Computed values

| formula | symmetry | system | theory | remark | result | experimental value |
|---|---|---|---|---|---|---|
| NiAs-type aluminum monophosphide | - | - | r2SCAN-L | - | ΔH_f -0.42 eV atom⁻¹ | AlP (zinc blende, F-43m): formation enthalpy -167 kJ/mol (298 K) |
| V5Cu | C2/m | - | r2SCAN meta-GGA | - | lattice parameter along the a axis 4.283 Å; cell length b 12.02 Å; lattice constant c 3.022 Å | - |
| FrBe2BO3F2 | R32 | N substitutional on O, 1-in-12 replacement | r2SCAN meta-GGA | - | net μ_spin per cell 1 μB; maximum atom-resolved spin moment 0.494 μB | - |
| V8GaC4 | P-1 | - | r2SCAN+SOC | - | density of states within about 0.4 eV of the Fermi energy 0.644 states/eV per atom | - |
| BaZnOS | Pca21 | (100) surface, 6.2 Å film | vdW-DF3-opt1 | - | E_vac − E_CBM 2.26 eV | - |
| Pb4SnTe5 | I4/mmm | (100) surface, 9.1 Å film | HSE06 hybrid DFT | - | surface energy per unit area 0.22 J/m^2 | - |
| A15 Nb3Ge | Pm-3n | Al substituting for Nb, 1 in 24 | r2SCAN meta-GGA | doubtful: the average over energy may be far from the value at the Fermi level itself, and can even change the other way | density of states within about 0.4 eV of the Fermi energy 0.852 states/eV per atom | - |
| Cd3Zn4S3Te4 | R3m | P substitutional on S (site 2 of 3), 1-in-9 replacement | r2SCAN+D3(BJ)-ATM | doubtful: it includes the strain energy of another functional's geometry | substitution energy E_sub 1.94 eV | - |